crystal	space group	system	functional	remark	result	experiment
ordered Sr2.5Ca0.5Li2	#123	-	PBEsol	-	density of states within about 0.2 eV of the Fermi level 1.012 states/eV per atom	-
Bi2Te3 (bismuth telluride)	#43	(100) biaxial strain, ε = +2%	PET-OMat-S (machine-learned potential)	doubtful: it relaxed to a cell whose proportions differ from the given one's by over 8%	energy relative to the unstrained cell 2.195 meV/atom; mean in-plane stress, positive in tension 0.432 GPa	-
TaTiW2	#221	-	TPSS	doubtful: it includes the strain energy of another functional's geometry	energy relative to the Fm-3m order 9.208 meV/atom	-
SbIn3O6	#11	-	SevenNet-l3i5+D3(BJ) (machine-learned potential)	without LO-TO splitting	highest zone-center phonon frequency 609 cm-1	-
ordered In0.2Ga0.8P0.8Sb0.2	#160	-	PET-OMAD-S (machine-learned potential)	-	elastic constant C44 20.50 GPa; Poisson's ratio (Hill average) 0.309; Vickers hardness (empirical estimate) 4.466 GPa; longitudinal speed of sound in a polycrystal 4.779 km/s; transverse speed of sound in a polycrystal 2.514 km/s; elastic Debye temperature 295.6 K	-
CuInSn	#216	-	LAK	-	density of states within about 0.2 eV of the Fermi level 0.350 states/eV per atom; mean Fermi velocity 11.52 10⁵ m/s	-
La2O3	Pnma	-1% biaxial strain in the (100) plane	HSE06	-	computed smallest direct gap 4.074 eV	La2O3 (C-form, Ia-3): optical gap = 5.6 eV (film, onset of strong absorption, UV absorption edge)
Ni2Cu4Al7Sn	#6	-	MACE-MPA-0 (machine-learned potential)	-	lowest optical phonon at the zone centre (negative if imaginary) 53.51 cm⁻¹	-
LaIr2Zn2	#139	-	N12	-	volume 18.6 Å³/atom	-
BiSO	#139	-	SevenNet-0 (machine-learned potential)	-	formation energy -0.82 eV/atom	-
ordered Ga0.375Al0.625P0.875As0.125	#160	(0001) biaxial strain, ε = -1.5%	r2SCAN	-	hole mass (harmonic mean over directions) 0.390 m_e; energy relative to the unstrained cell 6.154 meV/atom; mean in-plane stress, positive in tension -3.186 GPa	-
SrNi2SiGe	I4mm	-	PBEsol	-	lowest optical phonon at the zone centre (negative if imaginary) 94.68 cm⁻¹	-
Mn3Co4Al	#65	-	MACE-MPA-0 (machine-learned potential)	-	volume 11.8 Å³/atom	-
MgCd2Te3	#44	-	r2SCAN	-	formation energy -0.73 eV/atom	-
Ru4Rh3Co	Pm	-	MACE-MPA-0 (machine-learned potential)	-	shear modulus (Hill average) 160.7 GPa; Young's modulus (Hill average) 409.0 GPa; Poisson's ratio (Hill average) 0.273; longitudinal speed of sound in a polycrystal 6.615 km/s; transverse speed of sound in a polycrystal 3.697 km/s; elastic Debye temperature 512.9 K	-
La6HfSc2	#12	C2/m chemical order, 33% hetero-pairs	SevenNet-0 (machine-learned potential)	-	energy relative to the Immm order -1.103 meV/atom	-
CBr4 (carbon tetrabromide)	#15	P = 8 GPa	RS-DDH	-	computed band gap 3.99 eV	-
LuScH2Br4	P-62m	-	HSE06+D3	-	computed band gap 3.99 eV	-
Fr2HfF6	#164	-	PET-MAD-S 1.6 (machine-learned potential)	-	bulk modulus 19 GPa	-
N-niobium(V) oxide	-	(001) biaxial strain, ε = -3.6%	r2SCAN	doubtful: the cell isn't fully relaxed	mean electron effective mass 0.89 m_e	unstrained Nb2O5 (phase not stated): electron mass = 3 m_e (density-of-states)
BaLuAgS3	#63	(001) biaxial strain, ε = -0.5%	r2SCAN	-	lattice constant a 4.059 Å; lattice constant b 13.62 Å; lattice constant c 10.25 Å; density 6.051 g/cm³; mean distance to the nearest neighbour 2.635 Å; shortest distance from Ag to its first shell of neighbours 2.480 Å	-
Mg3HgZn4Se8	P3m1	-3% biaxial strain in the (0001) plane	PBEsol	-	computed band gap 0.44 eV	-
AuNiSn	#189	(11-20) biaxial strain, ε = -0.8%	PBEsol	-	density of states within about 0.2 eV of the Fermi level 0.513 states/eV per atom; energy relative to the unstrained cell 0.163 meV/atom; mean in-plane stress, positive in tension -0.286 GPa	-
Pt2Co4Pd	#160	-	TM	-	density of states within about 0.2 eV of the Fermi level 1.012 states/eV per atom; spin polarisation near the Fermi level -67.04 %; largest spin moment on one atom 1.976 μB	-